1. low-density a-InGaZnO<sub>4</sub> model with ρ = 5.53 g·cm⁻³, O atom (bonded to 3 In and 1 Zn at 1.95 to 2.46 Å), undefected host, quenched structure no. 1: r2SCAN with semicore states (remark: such values missed their lab check; a learned potential made the glass) ¹⁷O quadrupole coupling constant (C_Q) 2.53 MHz